Calculated properties

Task: estimate the RPBE ΔSCF on r2SCAN+rVV10 geometries result for an O atom (bonded to Mo) of intact adsorbed MoO2Cl2 on clean (111) surface of copper (adsorption density 1.14 nm⁻²) (remark: its lab check passed, but had no case like this; partly dissociated, with a bond stretched by over 18%; at best metastable, as a reacted form is lower).
Answer: O 1s XPS peak position on a Fermi-referenced binding-energy scale calibrated with one measured line 529.86 eV

Task: estimate the r2SCAN+rVV10 result for interstitial Cu in Ge4Se3S in P-1 (an ordered alloy).
Answer: Q_Bader(Cu), q = +1 0.31 e

Task: estimate the HISS + one-dimensional multiphonon theory with HSE06 coupling result for Y on Si's site in beta-Si3N4 in P63/m (net spin 2 μB at charge +1 and 1 μB at charge 0) (remark: it has rearranged away from the named sites; such values missed their lab check badly, and real capture can be far faster).
Answer: hole capture cross-section σp at 300 K via direct multiphonon emission, defect charge q = 0 before capture 1.1e-15 cm²

Task: estimate the DFT (LDA) result for wurtzite ZnO with Mg on 16.7% of the cation sites ((0001) film at -3% biaxial strain, one quasi-random Zn40Mg8O48 cell, single domain) (remark: not checked against measurements).
Answer: e33 piezoelectric coefficient 1.02 C/m2, e31 piezoelectric coefficient -0.84 C/m2, e15 piezoelectric coefficient -0.65 C/m2 and e31,eff of a substrate-clamped thin film -1.30 C/m2